Task: estimate the DFT-PBEsol result for F diffusion along the Σ9 (114)[1-10] symmetric tilt grain boundary in bcc Mo (remark: the same calculation in r2SCAN missed its lab check).
Answer: Q ∥ [1-10] (incl. any defect formation) 0.77 eV, Q ∥ [22-1] (incl. any defect formation) 3.04 eV, activation energy in the easiest direction minus the bulk value 0.12 eV and Qgb − Qv + E_seg (minimum over directions, E_seg < 0 for segregation) -2.55 eV

Q: What does DFT-r2SCAN give for lattice diffusion of Ir in Rh (remark: this method missed its lab check)?
A: The total activation energy for diffusion is 4.07 eV.

Task: estimate the RPBE result for diffusion of H along the Σ11 (113)[1-10] symmetric tilt GB in fcc Cu (remark: the same calculation in r2SCAN missed its lab check).
Answer: Q ∥ [1-10] (incl. any defect formation) 0.25 eV, Q ∥ [33-2] (incl. any defect formation) 0.29 eV, activation energy in the easiest direction minus the bulk value -0.06 eV and Qgb − Qv + E_seg (minimum over directions, E_seg < 0 for segregation) -0.14 eV

Q: What does DFT-PBEsol give for Pt diffusion along the Cu(111)/Ti-terminated TiN(111) coincidence interface (commensurate 4:3 interface supercell, rotated 30°, TiN strained -2.4%/-2.4%) (remark: the same calculation in r2SCAN missed its lab check; an idealized interface)?
A: The Q ∥ [-101] (incl. any defect formation) is 1.78 eV, the Q ∥ [1-21] (incl. any defect formation) is 1.78 eV, the activation energy in the easiest direction minus the bulk value is -0.65 eV and the Qgb − Qv + E_seg (minimum over directions, E_seg < 0 for segregation) is -1.13 eV.